First-principles data

Calculations on Hg<sub>3</sub>SSe<sub>2</sub> [P3m1, No. 156] with M06-2X yield a calculated smallest direct gap of 2.398 eV.